DFT results

La₂YCu₂ (space group P4/mbm) / DFT (r2SCAN) / mean atoms-in-molecules (AIM) charge on La 1.01 e / mean atoms-in-molecules (AIM) charge on Y 0.77 e / mean atoms-in-molecules (AIM) charge on Cu -1.40 e
ZnGa₃ (space group P4/mmm) / DFT (r2SCAN) / mean atoms-in-molecules (AIM) charge on Zn 0.06 e / mean atoms-in-molecules (AIM) charge on Ga -0.02 e
LaGaTeO6 (space group P-31c) / DFT (r2SCAN) / mean atoms-in-molecules (AIM) charge on La 2.32 e / mean atoms-in-molecules (AIM) charge on Ga 2.02 e / mean atoms-in-molecules (AIM) charge on Te 3.44 e / mean atoms-in-molecules (AIM) charge on O -1.30 e
Sr3Cu4Zn7 (space group C2/m) / DFT (r2SCAN) / mean atoms-in-molecules (AIM) charge on Sr 1.34 e / mean atoms-in-molecules (AIM) charge on Cu -0.52 e / mean atoms-in-molecules (AIM) charge on Zn -0.27 e
NiPt₅Cu₆ (space group Immm) / DFT (r2SCAN) / mean atoms-in-molecules (AIM) charge on Ni 0.27 e / mean atoms-in-molecules (AIM) charge on Pt -0.48 e / mean atoms-in-molecules (AIM) charge on Cu 0.35 e
C₆H₁₀GdN₃O₁₁P₂ (space group C2/c) / r²SCAN+rVV10 / mean atoms-in-molecules (AIM) charge on Gd 2.34 e / mean atoms-in-molecules (AIM) charge on C 0.52 e / mean atoms-in-molecules (AIM) charge on P 3.68 e / mean atoms-in-molecules (AIM) charge on O -1.21 e / mean atoms-in-molecules (AIM) charge on N -0.57 e / mean atoms-in-molecules (AIM) charge on H 0.22 e
Fe₂CoIr₉ (space group P4/mmm) / DFT (r2SCAN) / mean atoms-in-molecules (AIM) charge on Fe 0.92 e / mean atoms-in-molecules (AIM) charge on Co 0.64 e / mean atoms-in-molecules (AIM) charge on Ir -0.28 e
NaLi₂Sc₃S₆ (space group C2/m) / DFT (r2SCAN) / mean atoms-in-molecules (AIM) charge on Na 0.85 e / mean atoms-in-molecules (AIM) charge on Li 0.91 e / mean atoms-in-molecules (AIM) charge on Sc 1.88 e / mean atoms-in-molecules (AIM) charge on S -1.39 e
Ce₂ReAl₃ (space group P6₃/mmc) / DFT (r2SCAN) / mean atoms-in-molecules (AIM) charge on Ce 1.12 e / mean atoms-in-molecules (AIM) charge on Re -3.17 e / mean atoms-in-molecules (AIM) charge on Al 0.31 e
Y2IrGe2 (space group P4/mbm) / DFT (r2SCAN) / mean atoms-in-molecules (AIM) charge on Y 1.58 e / mean atoms-in-molecules (AIM) charge on Ir -1.38 e / mean atoms-in-molecules (AIM) charge on Ge -0.89 e
Cu₃PSe₄ (space group P4̄3m) / DFT (r2SCAN) / mean atoms-in-molecules (AIM) charge on Cu 0.44 e / mean atoms-in-molecules (AIM) charge on P 0.43 e / mean atoms-in-molecules (AIM) charge on Se -0.44 e
Au₅In (space group Cmmm) / DFT (r2SCAN) / mean atoms-in-molecules (AIM) charge on Au -0.19 e / mean atoms-in-molecules (AIM) charge on In 0.95 e
Ba₂Rh₃ (space group Fdd2) / DFT (r2SCAN) / mean atoms-in-molecules (AIM) charge on Ba 1.13 e / mean atoms-in-molecules (AIM) charge on Rh -0.75 e
Hf₄FeRh₃ (space group P4/mmm) / DFT (r2SCAN) / mean atoms-in-molecules (AIM) charge on Hf 1.51 e / mean atoms-in-molecules (AIM) charge on Fe -1.22 e / mean atoms-in-molecules (AIM) charge on Rh -1.61 e
Co₂TiSe₃ (space group P2₁/m) / r²SCAN+rVV10 / mean atoms-in-molecules (AIM) charge on Co 0.30 e / mean atoms-in-molecules (AIM) charge on Ti 1.56 e / mean atoms-in-molecules (AIM) charge on Se -0.72 e
Ca₃Rh₂As₂ (space group Pbcm) / DFT (r2SCAN) / mean atoms-in-molecules (AIM) charge on Ca 1.35 e / mean atoms-in-molecules (AIM) charge on Rh -0.94 e / mean atoms-in-molecules (AIM) charge on As -1.10 e
La2CrNi3As4 (space group P-4m2) / DFT (r2SCAN) / mean atoms-in-molecules (AIM) charge on La 1.56 e / mean atoms-in-molecules (AIM) charge on Cr 0.68 e / mean atoms-in-molecules (AIM) charge on Ni -0.16 e / mean atoms-in-molecules (AIM) charge on As -0.83 e
LaNi₂Sn₂ (space group P2₁/m) / DFT (r2SCAN) / mean atoms-in-molecules (AIM) charge on La 1.53 e / mean atoms-in-molecules (AIM) charge on Ni -0.60 e / mean atoms-in-molecules (AIM) charge on Sn -0.16 e
Sr₃Cu₂Cd₂Sb₄ (space group P3̄m1) / r²SCAN+rVV10 / mean atoms-in-molecules (AIM) charge on Sr 1.42 e / mean atoms-in-molecules (AIM) charge on Cu -0.23 e / mean atoms-in-molecules (AIM) charge on Cd 0.34 e / mean atoms-in-molecules (AIM) charge on Sb -1.12 e
Tb₃Au₃Ga₈ (space group Immm) / DFT (r2SCAN) / mean atoms-in-molecules (AIM) charge on Tb 1.54 e / mean atoms-in-molecules (AIM) charge on Au -0.88 e / mean atoms-in-molecules (AIM) charge on Ga -0.25 e
Cs₂CaYbBi₂ (space group P4̄m2) / r²SCAN+rVV10 / mean atoms-in-molecules (AIM) charge on Cs 0.67 e / mean atoms-in-molecules (AIM) charge on Ca 1.35 e / mean atoms-in-molecules (AIM) charge on Yb 1.23 e / mean atoms-in-molecules (AIM) charge on Bi -1.97 e
ZrCo₆Ge₆ (space group P6/mmm) / DFT (r2SCAN) / mean atoms-in-molecules (AIM) charge on Zr 1.59 e / mean atoms-in-molecules (AIM) charge on Co -0.18 e / mean atoms-in-molecules (AIM) charge on Ge -0.09 e
Ca3Zn2Ge4 (space group C2/m) / DFT (r2SCAN) / mean atoms-in-molecules (AIM) charge on Ca 1.36 e / mean atoms-in-molecules (AIM) charge on Zn 0.03 e / mean atoms-in-molecules (AIM) charge on Ge -1.04 e
Zn3Fe2O7 (space group Cmc21) / r²SCAN+U / mean atoms-in-molecules (AIM) charge on Zn 1.37 e / mean atoms-in-molecules (AIM) charge on Fe 1.96 e / mean atoms-in-molecules (AIM) charge on O -1.15 e